DFT results

## 4H-SiC, Ge atom occupying a Si lattice site paired with a B atom occupying a C lattice site, 4H polytype, charge +1, spin 1, on the hexagonal site of Si and the quasi-cubic site of C, about C1 symmetry, nucleus: C with 4 Si at 1.88 to 1.90 Å, 3.04 Å from the atom with the most spin
hybrid DFT (HSE06) results
remark: the ground state is unsure
smallest-magnitude principal value of the ¹³C hyperfine tensor: 0.98 MHz
middle principal component of the carbon-13 HFC tensor (ordered by magnitude): 2.80 MHz
¹³C hyperfine principal value Azz (largest in magnitude): 14.0 MHz
core-polarization correction to the ¹³C Fermi-contact hyperfine coupling: -5.30 MHz

## C (Fd-3m), Mg on C's site next to a vacancy of C, charge +1, spin 3/2, about C2h symmetry, nucleus: C with 3 C at 1.49 to 1.51 Å and 1 Mg at 2.10 Å, with the most spin, mean of 2 alike
hybrid DFT (HSE06) results
remark: a state with opposed spins is lower; the ground state is unsure
smallest-magnitude principal value of the ¹³C hyperfine tensor: 25.6 MHz
middle principal component of the carbon-13 HFC tensor (ordered by magnitude): 26.2 MHz
¹³C hyperfine principal value Azz (largest in magnitude): 83.5 MHz
core-polarization correction to the ¹³C Fermi-contact hyperfine coupling: -21.8 MHz